When Ge in place of one Ru atom 0.2 Å below the Ru/Si-terminated CsCl-type RuSi(110) surface is calculated with rev-vdW-DF2 (remark: this method missed its lab check on pure metals), the substitution energy (Ge taken from solid Ge, Ru returned to solid Ru) is 1.53 eV and the segregation energy (from the like site 4.2 Å deep, negative if this site is favored) is -2.49 eV.